According to DFT-r2SCAN, Ca₂AgAu₄Zn₃ in P4̄m2 has a mean Ca Bader volume of 14.4 Å³, a mean Ag Bader volume of 20.6 Å³, a mean Au Bader volume of 26.4 Å³ and a mean Zn Bader volume of 15.8 Å³.
At the r2SCAN+rVV10 level, C₆H₈GdNO₉S in P1̄ shows a magnetic moment of 0.27 Bohr magnetons per atom.
At the DFT-r2SCAN level, Ni3Rh2B2 in C2/m shows a CIELAB lightness L* of 81, an a* coordinate in CIELAB color space of 2, a b* coordinate in CIELAB colour space of 7 and a CIE 1976 a,b chroma of 7.
According to r2SCAN+U, MnRhTiO6 in P-31c has an occupation n_3d per Mn atom of 4.8, a centroid of the occupied Mn 3d PDOS (EF = 0) of -4.71 eV, an occupation n_4d per Rh atom of 7.0, a centroid of the occupied Rh 4d PDOS (EF = 0) of -3.64 eV, an occupation n_3d per Ti atom of 1.9 and a centroid of the occupied Ti 3d PDOS (EF = 0) of -4.18 eV.
At the DFT-r2SCAN level, TaIr₃In₂ in P4/mmm shows an ε2 at 3 eV excluding the intraband (Drude) term of 14 and an ε2 at 5 eV excluding the intraband (Drude) term of 9.8.
At the r2SCAN+rVV10 level, Rb₃CmAt₆ in C2 shows a valence band edge splitting ΔEv between spin channels of 0.16 eV and an opposite-spin CBM relative to the overall CBM of 0.82 eV.
At the DFT-r2SCAN level, CuP3O9 in P212121 shows a c-axis hole effective mass of 12 m₀, a m*h,b of 17 m₀ and a hole effective mass along a of 19 m₀.
At the r2SCAN shifted to the HSE06 gap level, Nd₃UO₆Cl₃ in P6₃/m shows a static refractive index n(0) of 2.11, an electronic part of the relative permittivity (εel) of 4.44, a n(589 nm) of 2.17, a long-wavelength birefringence of 0.039, a birefringence at 589 nm of 0.045 and a Vd of 24.
At the DFT-r2SCAN level, Ba₅AgGa₂ in I4/mcm shows an ε2 at 0.5 eV excluding the intraband (Drude) term of 53, an ε2 at 0.75 eV excluding the intraband (Drude) term of 33, an ε2 at 1 eV excluding the intraband (Drude) term of 19, an ε2 at 1.25 eV excluding the intraband (Drude) term of 22, an ε2 at 1.5 eV excluding the intraband (Drude) term of 19 and an ε2 at 2 eV excluding the intraband (Drude) term of 9.0.
According to r2SCAN+rVV10, Ba2YGaS5 in P-1 has a conduction-band effective mass of 0.59 m₀.
According to DFT-r2SCAN, ScGaS₃ in Pnma has a band gap pressure coefficient of 16.3 meV/GPa, a calculated volume deformation potential of the band gap aV of -0.59 eV, a calculated direct-gap volume deformation potential aV of 1.03 eV and a bulk modulus under hydrostatic loading of 36.1 GPa.
At the DFT-r2SCAN level, Ta₃V₃Rh₂ in R32 shows a Ta-5d N(EF) per eV per Ta atom of 0.29, a V-3d N(EF) per eV per V atom of 0.68 and a Rh-4d N(EF) per eV per Rh atom of 0.27.